According to optB88-vdW//rev-vdW-DF2, the surface step cyclo[CH(SiH3)CHCHCHCH]* → (Cp)* + SiH3* on the Ru/Si-terminated CsCl-type RuSi(110) surface (remark: the same calculation in rev-vdW-DF2 missed its lab check; it probably has a faster way to split) has an activation energy (E_a) relative to the adsorbed reactant state of 0.95 eV and a transition-state energy referenced to the vapor-phase reactant of -1.19 eV.
At the optB88-vdW//rev-vdW-DF2 level, the loss of one H atom from adsorbed CH3NHCH2 to the Ru(10-11) surface, leaving CH3NHCH* and H* (remark: the same calculation in rev-vdW-DF2 missed its lab check) shows an activation energy (E_a) relative to the adsorbed reactant state of 0.39 eV.
At the RPBE//rev-vdW-DF2 level, the loss of one O atom from adsorbed MoOBr to the Mo(321) surface, leaving MoBr* and O* (remark: the barrier may be far too high, as the path may not begin at the reactant's lowest pose) shows an activation energy (E_a) relative to the adsorbed reactant state of 0.57 eV.
According to r2SCAN+rVV10//rev-vdW-DF2, the reaction Ta(C2H5)Br4* → Ta(C2H4)Br4* + H* on Al-terminated Al3Ta(110) (remark: the same calculation in rev-vdW-DF2 missed its lab check; the barrier may be too low, as DFT didn't follow the whole path) has an activation energy (E_a) relative to the adsorbed reactant state of 0.77 eV.
At the RPBE//rev-vdW-DF2 level, the reaction AlCl3* → AlCl2* + Cl* on Al/Ir-terminated IrAl(110) (remark: the saddle is mainly another motion than the bond's breaking) shows an activation energy (E_a) relative to the adsorbed reactant state of 0.35 eV and a transition-state energy referenced to the vapor-phase reactant of -0.72 eV.
According to rev-vdW-DF2, the reaction Mo(N(CH3)2)3(NH2)* → Mo(HN(CH3)2)(N(CH3)2)2(NH)* on Mo/N-terminated β-Mo2N(001) (remark: this method missed its lab check) has an activation energy (E_a) relative to the adsorbed reactant state of 1.46 eV.
According to RPBE//rev-vdW-DF2, cyclo[CH2CH2CH2CH2CH2CH2]_ads → cyclo[CH2CH2CH2CH2CH2CH]_ads + H_ads at the iridium (111) surface (remark: the reactant is unbound in this method, so this means little) has an activation energy (E_a) relative to the adsorbed reactant state of 0.82 eV.
At the rev-vdW-DF2 level, the formation of TiCl3* and CH3* from Ti(CH3)Cl3* on (021)-oriented C49-TiSi2 with silicon termination (axis convention a < c < b) (remark: this method missed its lab check; DFT didn't follow the whole path) shows an activation energy (E_a) relative to the adsorbed reactant state of 0.43 eV and a transition-state energy referenced to the vapor-phase reactant of -0.02 eV.
At the RPBE//rev-vdW-DF2 level, the reaction Ta((CH3)3CN)(N(CH3)2)2(NH)* → Ta((CH3)3CN)(N(CH3)2)2* + NH* on N-terminated ε-TaN(10-11) shows an activation energy (E_a) relative to the adsorbed reactant state of 1.14 eV.
According to optB88-vdW//rev-vdW-DF2, dissociation of adsorbed Rh(CH3C(O)CHC(CH2)O) into Rh* and CH3C(O)CHC(CH2)O* on Rh(211) (remark: the same calculation in rev-vdW-DF2 missed its lab check; the barrier may be far too high, as the path may not begin at the reactant's lowest pose) has an activation energy (E_a) relative to the adsorbed reactant state of 1.06 eV.
At the optB88-vdW//rev-vdW-DF2 level, the reaction EtCpH* → (EtCp)* + H* on Ni(111) (EtCpH: 1-ethylcyclopentadiene) (remark: the same calculation in rev-vdW-DF2 missed its lab check) shows an activation energy (E_a) relative to the adsorbed reactant state of 0.38 eV and a transition-state energy referenced to the vapor-phase reactant of -1.35 eV.
According to optB88-vdW//rev-vdW-DF2, the reaction chain-C6* → 2 CCC* on Si-terminated IrSi(011) (axes b < a < c) (chain-C6: a chain of bare carbon atoms) (remark: the same calculation in rev-vdW-DF2 missed its lab check) has an activation energy (E_a) relative to the adsorbed reactant state of 1.51 eV.
At the RPBE//rev-vdW-DF2 level, CH3N(C)CH2CH* → CH3N(C)CH2C* + H* on Al/Co-terminated CoAl(110) (remark: the program warned about an electronic state) shows an activation energy (E_a) relative to the adsorbed reactant state of 0.12 eV.
At the rev-vdW-DF2 level, the reaction SiBr2Cl2* → SiBr2Cl* + Cl* on Mo/Si-terminated tetragonal MoSi2(110) (remark: this method missed its lab check; the barrier may be too low, as DFT didn't follow the whole path) shows an activation energy (E_a) relative to the adsorbed reactant state of 0.37 eV and a transition-state energy referenced to the vapor-phase reactant of -1.91 eV.
According to rev-vdW-DF2, the loss of one H atom from adsorbed CH3NHCH2 to the Cu(111) surface, leaving CH3NHCH* and H* (remark: this method missed its lab check) has an activation energy (E_a) relative to the adsorbed reactant state of 1.02 eV.
At the RPBE//rev-vdW-DF2 level, CH2CCH_ads → CHCCH_ads + H_ads on silicon-terminated CoSi2(111) shows an activation energy (E_a) relative to the adsorbed reactant state of 1.36 eV.